K2Co(SeO4)2·2H2O [P-1]
functional: r²SCAN+U
magnetic moment per atom: 0.00 μB/atom

ZrVSi [P4/nmm]
functional: r2SCAN
remark: the magnetic order is undecided
magnetic moment per atom: 0.00 μB/atom

Mg2Ga2O3 [Cm]
functional: r2SCAN
magnetic moment per atom: 0.00 μB/atom

Cu2 Ge2 Te3 [P1]
functional: r²SCAN+rVV10
magnetic moment per atom: 0.00 μB/atom

Al1 Si6 [Amm2]
functional: r2SCAN
magnetic moment per atom: 0.00 μB/atom

Ba2 Hf1 O1 S3 [I4/mmm]
functional: r2SCAN
magnetic moment per atom: 0.00 μB/atom

Bi1 Ga3 O6 [Pna21]
functional: r²SCAN+rVV10
magnetic moment per atom: 0.00 μB/atom

Al2 O5 Sr2 [Cc]
functional: r2SCAN
magnetic moment per atom: 0.00 μB/atom

In1 O3 Sb1 [P21/c]
functional: r²SCAN+rVV10
magnetic moment per atom: 0.00 μB/atom

Al1 Fe5 [Cmmm]
functional: r2SCAN
magnetic moment per atom: 2.09 μB/atom

Cr2 Ge1 Te3 [P21/m]
functional: r²SCAN+rVV10
remark: the magnetic order is undecided
magnetic moment per atom: 1.06 μB/atom

Rb3 Sb1 Te4 [Cmc21]
functional: r²SCAN+rVV10
magnetic moment per atom: 0.00 μB/atom

Sc3AlC2OF2 [P63mc]
functional: r2SCAN
magnetic moment per atom: 0.00 μB/atom

Br2 Ca2 S1 [P-3m1]
functional: r²SCAN+rVV10
magnetic moment per atom: 0.00 μB/atom

SrFe4Si2P2 [I4/mmm]
functional: r2SCAN
magnetic moment per atom: 0.00 μB/atom

Ir1 Ru1 Sn6 [P63/mmc]
functional: r2SCAN
magnetic moment per atom: 0.00 μB/atom

Au1 Ba1 In1 O4 [C2/c]
functional: r2SCAN
magnetic moment per atom: 0.00 μB/atom

Ca1 O5 U1 Zn1 [I4/mmm]
functional: r2SCAN
magnetic moment per atom: 0.00 μB/atom

Cr2 Ge1 Zn1 [I4/mcm]
functional: r2SCAN
magnetic moment per atom: 0.00 μB/atom

Cu1 O5 Ru1 [I4/mmm]
functional: r²SCAN+rVV10
magnetic moment per atom: 0.00 μB/atom

GeS2 [F222]
functional: HSE06
magnetic moment per atom: 0.00 μB/atom

Si3P4 [Pnma]
functional: r²SCAN+rVV10
magnetic moment per atom: 0.00 μB/atom

Fe1 Li2 O3 [C2/m]
functional: r²SCANh
magnetic moment per atom: 0.00 μB/atom

B1 Cl1 K4 N2 [C2/m]
functional: r2SCAN
magnetic moment per atom: 0.00 μB/atom

Cu1 I5 P1 [P-42m]
functional: r²SCAN+rVV10
magnetic moment per atom: 0.00 μB/atom

Cu1 F6 K1 Ni1 [P4/nmm]
functional: r²SCAN+U
magnetic moment per atom: 0.00 μB/atom

B4 Fe2 Nb1 [Immm]
functional: r2SCAN
magnetic moment per atom: 0.00 μB/atom

Cr2C [P-3m1]
functional: r2SCAN
magnetic moment per atom: 0.00 μB/atom

manganous fluoride (MnF2) [P63mc]
functional: r²SCAN+U
magnetic moment per atom: 0.00 μB/atom

Co1 K1 Ni1 Se2 [I-4m2]
functional: PBEsol
magnetic moment per atom: 0.00 μB/atom

As4 Ba2 Fe3 Ir1 [P2]
functional: r2SCAN
magnetic moment per atom: 0.23 μB/atom

Ag1 F5 V1 [C2/c]
functional: r²SCAN+U
remark: the magnetic order is undecided
magnetic moment per atom: 0.00 μB/atom